DFT results

- polar-oriented GaN with SiO2 overlayers, Ga atom (bonded to 3 O at 1.78 to 1.92 Å and 1 N at 1.97 Å; 2.5 Å from the defect's centre; 1.2 Å into the amorphous SiO2 from the interface at the N face (000-1) of GaN) at interstitial H (charge +1; 3.6 Å into the amorphous SiO2 from the interface at the N face (000-1) of GaN) in a stack: PBEsol ΔSCF on HSE06 geometries (remark: atoms' shifts narrowly missed their lab check; one small model of the interface; includes this model's interface dipole) core-level Ga 2p binding-energy shift (relative to the mean line inside the GaN without the defect) 1.01 eV, initial-state part of the Ga 2p shift (relative to the mean line inside the GaN without the defect) 0.29 eV, final-state (screening) part of the Ga 2p shift (relative to the mean line inside the GaN without the defect) 0.72 eV
- indium gallium zinc oxide (InGaZnO4) [P2/m], Sn–H complex (Sn_Ga–H_i), ordered cation arrangement, net magnetization 1 μB (q = +1), 0 μB (q = 0), local-minimum rather than ground-state structure for q = +1: hybrid DFT (HSE06) (remark: one charge is never the lowest (negative U); the pair isn't bound at some charges; such energies were too low in their lab check) vertical emission energy if radiative (electron capture at charge +1) 0.14 eV, vertical photoionization energy (electron release from charge 0) 2.86 eV, vertical emission energy if radiative (hole capture at charge 0) 0.16 eV, vertical photoionization energy (hole release from charge +1) 2.88 eV
- SiHCl3 adsorbate on a free graphene layer, intact molecule, surface coverage 0.77 nm^-2: r2SCAN+rVV10 (remark: not checked against measurements) adsorption energy (negative if bound) -0.37 eV
- the gas-phase reaction FeCpI(CO)2 → FeCpI(CO) + CO: PBE0-D3(BJ) (remark: this method missed its lab check; a ground state's spin is unsure) bond dissociation enthalpy at 298 K 113.1 kJ/mol, reaction entropy at 298 K and 1 bar 179 J/(mol K)